First-principles data

| formula | symmetry | system | theory | remark | result |
|---|---|---|---|---|---|
| a-InGaZnO4 | - | O atom (bonded to 2 In, 1 Ga and 1 Zn; 2.52 Å from the defect) at an O vacancy holding one H (charge -1; as H on metal; the missing O was bonded to 1 In, 2 Ga and 1 Zn; nearest metals Ga at 1.5 Å, Zn at 1.7 Å, In at 2.4 Å, Ga at 2.5 Å and Ga at 2.9 Å) | DFT (r2SCAN) | such values missed their lab check; a learned potential made the glass; it may ionize in a larger cell; metals trap two of the electrons, and in HSE06 such forms are almost never as stable as charge +1; the sign means little, as η is near 1 | ¹⁷O NMR quadrupolar coupling parameter C_Q -4.01 MHz; electric field gradient asymmetry parameter 0.93 |
| α-Al2O3 | R-3c, rhombohedral | molybdenum interstitial (Mo(i)), total magnetization (μB): 1 for q = +5, 2 for q = +4 | HISS | the same atoms are lower as another defect; an unsure charge correction; this method missed its lab check | (5+/4+) level relative to the valence band maximum 0.85 eV; (5+/4+) level's depth below the conduction band minimum 8.60 eV |
| a-InZnO (In:Zn = 2:1) | - | O atom (bonded to 2 In and 2 Zn; 3.53 Å from the defect) at interstitial H (charge -1; as a hydroxyl; nearest metals In at 2.2 Å, In at 2.5 Å, Zn at 2.5 Å, In at 2.9 Å and Zn at 3.2 Å) | HSE06 on r²SCAN geometries | such values missed their lab check; a learned potential made the glass; it may ionize in a larger cell; metals trap two of the electrons, and in HSE06 such forms are almost never as stable as charge +1 | ¹⁷O NMR quadrupolar coupling parameter C_Q 3.76 MHz |
| amorphous In-Ga-Zn-O (In:Ga:Zn = 4:2:3) | - | O atom (neighbours In at 2.09 Å (which has 6 O), In at 2.10 Å (5 O), In at 2.22 Å (5 O); 2.62 Å from the defect) at an O vacancy holding one H (charge -1; as H on metal; the missing O was bonded to 3 In and 1 Zn; nearest metals In at 2.0 Å, In at 2.0 Å, Zn at 2.3 Å, In at 2.7 Å and Zn at 3.2 Å) | DFT (r2SCAN) | such values missed their lab check; a learned potential made the glass; it may ionize in a larger cell; metals trap two of the electrons, and in HSE06 such forms are almost never as stable as charge +1; the sign means little, as η is near 1 | ¹⁷O NMR quadrupolar coupling parameter C_Q 3.70 MHz; electric field gradient asymmetry parameter 0.99 |
| initially bare GaAs(110), after adsorbing 26.6 O per nm² | - | removal of one surface atom as GaO(g), 1.35 nm² cell | RPBE//r²SCAN+rVV10 | not checked against measurements; a rebuilt layer, which a real surface needn't reach; an upper bound | ΔE_removal at the most favorable site found, with any ligands drawn from the surface 4.21 eV |
| transition state for diffusion of N into the Si-terminated C49-TiSi2(021) surface | - | axes a < c < b, the most weakly bound atom of an adsorbed layer of 4.9 N atoms/nm² (4 per cell), with the others left on the surface, between its most stable site on the surface and that up to 2.37 Å deep | rev-vdW-DF2 | the real surface would probably be partly covered by its own adatoms | maximum displacement d_max of any host atom in response to all N in the supercell 0.73 angstrom; total strain energy of the substrate in the simulation cell, arising from all its N atoms 1.74 eV |
| zinc-blende InAs | F-43m | Cd on In's site, charge -1 | DFT (r2SCAN) | - | radial distance R of the 4 nearest As atoms from Cd 2.64 angstrom |
| BN | F-43m | interstitial Mo, neutral, 1e20 defects/cm³ | HSE06 (partly with r²SCAN force constants) + T-matrix and Boltzmann transport | the same calculation in r2SCAN missed its lab check; from a small supercell, whose images affect the defect strongly | reduction in lattice thermal conductivity at 300 K 81 %; increase in inverse thermal conductivity at 300 K 4.6 m K/kW |
| BAs | F-43m | P on B's site at the As core of the 30° Shockley partial, Burgers vector 1/6⟨112⟩, line along ⟨110⟩, glide plane (111), core structure: glide set, with its core atoms paired along the line, one defect per 13.5 Å of line | dielectric-dependent r²SCAN hybrid on r²SCAN geometries | the same calculation in r2SCAN missed its lab check in Si | binding energy to the dislocation (positive = attractive) for a mid-gap Fermi level, charge state 0 at the core and +2 in the bulk 1.47 eV |
| amorphous Ga-Zn oxide (Ga:Zn = 1:2) | - | Ga atom (bonded to 4 O; 3.53 Å from the defect) at interstitial H (charge -1; as a hydroxyl; nearest metals Ga at 2.3 Å, Zn at 2.4 Å, Ga at 2.6 Å, Ga at 2.7 Å and Zn at 2.8 Å) | DFT (r2SCAN) | not checked against measurements; a learned potential made the glass; it may ionize in a larger cell; metals trap two of the electrons, and in HSE06 such forms are almost never as stable as charge +1; without the cell's charged background, about 0.2 eV higher per unit of positive charge; with the core hole its sign may differ | initial-state Ga 1s core-level binding energy shift relative to the Ga average in the defect-free film 0.01 eV; defect-induced initial-state shift in the Ga 1s binding energy of the same atom 0.02 eV |
| TaSi2 | P6222 | free-standing 0.45 nm diameter [10-10] nanowire, 9 atoms per repeat, as Ta3Si6, 300 K, current along the wire | PBEsol + non-self-consistent spin-orbit coupling on rescaled r²SCAN geometries | not checked against measurements; partly reconstructed from the ideal cut | ballistic conductance Gb with EF shifted by -0.2 eV 0.903 G₀; ballistic conductance Gb with EF shifted by -0.1 eV 1.90 G₀; ballistic conductance Gb with EF shifted by +0.1 eV 1.58 G₀; ballistic conductance Gb with EF shifted by +0.2 eV 1.15 G₀ |
| Sc,Cl-codoped polar orthorhombic ZrO2 (Pca2₁) with Sc on 6.25% of cation sites and Cl on 3.12% of anion sites | - | fully relaxed, single Zr30Sc2O62Cl2 SQS | r²SCAN+rVV10 | - | mean net Bader charge of Sc 2.08 e; mean net Bader charge of Zr 2.68 e; mean net Bader charge of O -1.34 e; mean net Bader charge of Cl -0.70 e |
| CoSi2/Hf0.5Zr0.5O2/CoSi2 capacitor (polar Pca2_1 (001) film, (110) electrodes, short-circuited) | - | thickness 8 cation planes, ordered alloy, CoSi2 (fluorite structure) strained to the film, abrupt single-domain model, P relative to cubic fluorite | PBEsol on r²SCAN+rVV10 geometries | the same calculation in HSE06 missed its lab check | electron barrier height for polarization directed toward the interface 1.71 eV |
| one Br atom on free-standing monolayer 1H-WS2 with two S vacancies, one in each face and as close as they can be | - | - | rev-vdW-DF2 on r²SCAN+rVV10 geometries | barely checked against measurements | adsorption energy at the most favorable site (isolated-atom reference, positive if exothermic) 2.62 eV; formation energy at the deepest site with ½ Br2 as reference -1.38 eV; energy relative to an adatom on the pristine sheet, at its deepest site -1.81 eV |
| TiC | Fm-3m | N trapped at a vacancy of C, N next to 6 Ti, including the vacancy's formation, N taken from NH3 with release of H2, removed C referred to the pure element | RPBE on rescaled r²SCAN geometries | not checked against measurements | dissolution energy neglecting zero-point vibrations -0.82 eV; E_sol incl. r2SCAN ZPE -1.23 eV |
| w-AlN | - | gallium-vacancy pair (Ga(Al)–v(Al)), spin state with total moment 1 μB for defect charge -2 and 0 μB for defect charge -3, metastable form of the defect at charge -2 | DD-r²SCAN | - | offset ΔQ of the potential energy curve minima for charge states -2 and -3 1.63 amu^½ Å; max. atomic displacement, -2/-3 0.14 angstrom |
| ScF3(100) surface at its five-coordinated site | - | ligand transfer F* + AlCl(CH3)2 → CH3* + AlFCl(CH3), which hands CH3 to a top Sc atom (originally bonded to 5 F; already with 1 CH3 in place of as many F), 1.62 nm² slab cell | r²SCAN+rVV10 | - | change in zero-point energy on adsorption, before reaction 0.06 eV |
| clean (10-10) surface of wurtzite ZnO | - | N atom (in FN; bonded to F, and to O of the surface) of reacted NF3 (split into FN (on O) and 2 × F (on Zn)), 0.75 nm⁻² coverage | PBEsol ΔSCF on r²SCAN+rVV10 geometries | not checked against measurements; other products may be lower; less sure, as electrons probably drifted into a level that the hole pulls down; functionals disagree widely | N 1s binding energy shift relative to N bonded to 3 F in gas-phase NF3 -6.53 eV |
| stibnite Sb2S3 | Pnma, orthorhombic | sodium replacing antimony (Na(Sb)), 4c Wyckoff site, 6-fold coordinated by sulfur at 2.84 Å on average, optimal growth conditions for incorporation, sodium and antimony chemical potentials of -2.45 and -0.8 eV relative to the pure elements | r²SCAN+rVV10 with HSE06 band edges | a lower state may be missing; not checked against measurements | energy of formation for net charge 0 with the electron chemical potential at the VBM 0.82 eV; energy of formation for net charge -2 with the electron chemical potential at the VBM 1.90 eV; formation energy for EF in the middle of the band gap 0.07 eV |
| rhombohedral perovskite AlLaO3 | - | iron replacing aluminum (Fe(Al)), total magnetization (μB): 3 for q = +2, 2 for q = +1 | DFT (r2SCAN) | the spin is unsure; such energies were too low in their lab check | photon energy of vertical emission on electron capture at charge +2, if radiative 3.01 eV; vertical photoionization energy for electron emission from charge state +1 4.31 eV; vertical emission energy for radiative hole capture at charge state +1 0.08 eV; vertical excitation energy from the VBM to the defect level, initial charge state +2 1.38 eV |
| Cl substituting for Si at the coincidence NiSi2–TiN interface (Si-terminated NiSi2(111), N-terminated TiN(111)) | - | substitutional solute on the Si sublattice at 3.2 Å from the interfacial plane, 0.88 nm² per solute, 7:12 supercell matching, rotation 10.9°, in-plane strain in TiN of -2.8% and -2.8% | DFT (r2SCAN) | not checked against measurements; an idealized interface, with no sites tried inside the TiN | ΔE_seg from a substitutional site in bulk NiSi2 (negative = attractive) -1.61 eV |
| SiO2/4H-SiC (polar faces, model 3) | - | Si atom (bonded to 4 C at 1.85 to 1.90 Å; 3.6 Å from the defect's centre; 5.8 Å into the 4H-SiC from the interface at the Si face (0001) of 4H-SiC) at interstitial H (charge -1; 7.0 Å into the 4H-SiC from the interface at the C face (000-1) of 4H-SiC) in a stack | HSE06 ΔSCF | atoms' shifts narrowly missed their lab check; one small model of the interface; the frozen core made Si's shifts 12% too large in test molecules | EB(Si 2p) − ⟨EB⟩(Si 2p inside defect-free 4H-SiC) -0.43 eV |
| aqueous Nb-O scission with the HF/H3O⁺ pair as the etchant (NbO(OH)2-ONbO(OH)2 cluster for Nb2O5) | - | pathway with the new ligand coordinating to the metal first, 3 additional explicit waters, preformed etchant complex at 1 mol/L | ωB97M-V/SMD//B3LYP-D4 | this method missed its lab check; includes the metal's uptake of water; the metal may hold too few waters; forms with a further bridge, which can be much lower, were left out | electronic energy change from the isolated reactants to the first TS (niobium–fluorine bond formation and hydrogen transfer) -122.9 kJ/mol |
| reaction IrCl(CO)3* → Ir(CO)3* + Cl* on Si-terminated IrSi(011) (axes b < a < c) precovered with 19.1 Ir per nm² | - | slab cell with a surface area of 1.57 nm² | harmonic transition-state theory on r²SCAN+rVV10//rev-vdW-DF2 | the same calculation in rev-vdW-DF2 missed its lab check on clean surfaces' barriers; an adsorbed state may be short-lived; it may split as it lands; may be too fast, as any rise to the separated fragments isn't counted | log10 of the forward rate coefficient in s⁻¹ at 200 °C 12.3; log10 of the forward rate coefficient in s⁻¹ at 300 °C 12.2; log10 of the forward rate coefficient in s⁻¹ at 400 °C 12.1 |